First-principles data

Formula	Case	Method	Remark	Result
Si₀.₅Ge₀.₅(100) (2×1) reconstruction with one F on each atom of the dimers	etch step (*Si)2(*SiF)GeF + HF(g) → (*Si)2GeF2 + *SiHF (HF breaking the Ge-Si dimer bond), initial first coordination shell of one Ge: F at 1.74 Å and Si at 2.40, 2.41, 2.46 Å, in-plane cell area 1.22 nm²	r2SCAN+rVV10	not checked against measurements; one random arrangement of the alloy	adsorption energy of the reactant in the initial state, negative when bound -0.47 eV; energy of the product relative to the separated reactants -0.87 eV
Si(111), with one Cl on each top Si atom	etch step (*Si)3SiCl + Cl(g) → (*Si)2SiCl2 + *Si• (Cl• breaking the Si-Si back bond), 1.15 nm² cell	RPBE//r2SCAN+rVV10	not checked against measurements; without the halogen atom's spin-orbit coupling	adsorption energy of the reactant in the initial state, negative when bound -0.16 eV; energy of the product relative to the separated reactants 0.41 eV
OH-covered a-SiO₂ with 4.1 OH nm⁻²	reaction OH* + CF3COOH → O2CCF3* + H2O (surface group's replacement), 1.45 nm² simulation cell	RPBE//r2SCAN+rVV10	not checked against measurements; one patch of a glass that a learned potential made	ΔE_ads before reaction (negative if bound) -0.09 eV; ΔE_rxn from the separated reactants to the separated products 0.26 eV; reaction energy for the lowest-energy site found, between separated reactants and separated products 0.26 eV; reaction energy from separated reactants to adsorbed products, before desorption 0.06 eV; desorption energy of the gaseous product 0.21 eV
4H-SiC(0001) surface with each topmost Si atom capped by one OH	etch step (*C)3Si(OH) + HBr(g) → (*C)2SiBr(OH) + *CH (HBr breaking the Si-C back bond), lateral cell size: 0.98 nm²	rev-vdW-DF2//r2SCAN+rVV10	not checked against measurements; on the hexagonally stacked one of this polytype's two terraces	energy of adsorption before reaction (negative = favourable) -0.28 eV; energy change on forming the product from the separated reactants 3.02 eV
(100) ScF₃ at the fivefold site	ligand transfer F* + BCl3 → Cl* + BFCl2, which hands Cl to a top Sc atom (originally bonded to 5 F), in-plane supercell area: 1.62 nm2	HSE06-D3(BJ)//r2SCAN+rVV10	not checked against measurements	adsorption energy of the reactant in the initial state, negative when bound -1.19 eV; ΔE_rxn (separated reactants → separated products) -0.49 eV; reaction energy from the separated reactants to the adsorbed products, before desorption -1.72 eV; product desorption energy 1.22 eV
adsorbate-free GaP(110)	reaction Al(CH3)3(g) → Al(CH3)2* + CH3* (dissociative adsorption; Al(CH3)2 goes to the P atom and CH3 to the Ga atom) at two bonded surface atoms (bare Ga and bare P), computational cell spanning 1.25 nm^2	HSE06-D3(BJ)//r2SCAN+rVV10	not checked against measurements	pre-reaction adsorption energy (negative = energetically favorable) -1.47 eV; E(product) − E(separated reactants) -1.73 eV
Ge(111) with a single hydrogen atom chemisorbed on each first-layer germanium atom	etch step (*Ge)2GeF2 + HF(g) → (*Ge)GeF3 + *GeH (HF breaking the Ge-Ge back bond; once the site has reacted with 1 HF), lateral cell size: 1.25 nm²	rev-vdW-DF2//r2SCAN+rVV10	not checked against measurements	energy of adsorption before reaction (negative = favourable) -0.39 eV; energy change on forming the product from the separated reactants 0.02 eV
AlN(101̄0) surface with one NH₂ bonded to each topmost Al atom and one H to each topmost N atom	reaction N-AlMe(OiPr)* + NH2 → N-Al(OiPr)(CH2)* + NH3 (hydrogen abstraction by a radical; following N-H* + AlMe2(OiPr) → N-AlMe(OiPr)* + CH4; the grafted Al is bonded to one N and one NH2 of the surface), computational cell spanning 0.93 nm^2	rev-vdW-DF2//r2SCAN+rVV10	not checked against measurements; no other adsorption site was searched	pre-reaction adsorption energy (negative = energetically favorable) -0.25 eV
monoclinic ZrO₂(1̄11), hydroxylated, with 4.5 bridging OH groups per square nanometre	etch step *Zr + *OH + HI(g) → *Zr-I + H2O(g) (HI turning OH into H2O), in-plane supercell area: 1.33 nm2	RPBE//r2SCAN+rVV10	not checked against measurements	adsorption energy of the reactant in the initial state, negative when bound 0.09 eV; ΔE_rxn (separated reactants → separated products) -0.59 eV; reaction energy from the separated reactants to the adsorbed products, before desorption -1.04 eV; product desorption energy 0.45 eV
H-covered GaN(000-1)	reaction GaH(g) + H* → GaH2* (insertion in a surface bond) at a surface N atom, H on three top atoms in four, 1.05 nm² cell	HSE06-D3(BJ)//r2SCAN+rVV10	not checked against measurements	ΔE_ads before reaction (negative if bound) -1.64 eV; E(product) − E(separated reactants) -1.71 eV
hydroxylated monoclinic-phase HfO₂ (1̄11), OH site density 2.3 per nm² terminal plus 2.3 per nm² bridging	reaction OH* + MeSO3H → O3SMe* + H2O (surface group's replacement), 1.31 nm² simulation cell	r2SCAN+rVV10	not checked against measurements; a more strongly bound state lies off this path	ΔE_ads before reaction (negative if bound) -0.95 eV
α-AlF3(01-12) at its sixfold site	ligand transfer F* + Zn(CH3)2 → CH3* + ZnF(CH3), which hands CH3 to a top Al atom (originally bonded to 6 F), 1.92 nm² cell	RPBE//r2SCAN+rVV10	not checked against measurements	adsorption energy of the reactant in the initial state, negative when bound -0.10 eV; ΔE_rxn (separated reactants → separated products) 0.93 eV; reaction energy from the separated reactants to the adsorbed products, before desorption 1.90 eV; product desorption energy -0.97 eV
fluorinated β-Ga2O3(010), with 11.6 F per nm²	ligand transfer F* + AlCl(CH3)2 → Cl* + AlF(CH3)2, which hands Cl to a top Ga atom (originally bonded to 3 F and 2 O; already with 2 Cl in place of as many F), 1.37 nm² cell	RPBE//r2SCAN+rVV10	not checked against measurements; the surface is metastable, as it has a lower form	adsorption energy of the reactant in the initial state, negative when bound -0.85 eV
clean GaAs(001) β2(2×4)	reaction PH3(g) → PH2* + H* (dissociative adsorption) at the two atoms of one dimer (bare As and bare As), dimer in the top layer, surface cell of 2.55 nm²	rev-vdW-DF2//r2SCAN+rVV10	not checked against measurements	ΔE_ads before reaction (negative if bound) -0.62 eV; E(product) − E(separated reactants) 0.33 eV